Computed values

HfN [Fm-3m], He trapped at a vacancy of Hf; r2SCAN+rVV10 on rescaled r2SCAN geometries (remark: not checked against measurements); log₁₀ cv for 50% He trapping at 100 °C (cv in vacancies per host atom): -50.3; log₁₀ cv for 50% He trapping at 400 °C (cv in vacancies per host atom): -28.1; log₁₀ cv for 50% He trapping at 800 °C (cv in vacancies per host atom): -17.8
cubic aluminium [Fm3̄m], He bound to a monovacancy; RPBE on rescaled r2SCAN geometries (remark: not checked against measurements); log₁₀ cv for 50% He trapping at 100 °C (cv in vacancies per host atom): -33.5; log₁₀ cv for 50% He trapping at 400 °C (cv in vacancies per host atom): -18.4; log₁₀ cv for 50% He trapping at 800 °C (cv in vacancies per host atom): -11.3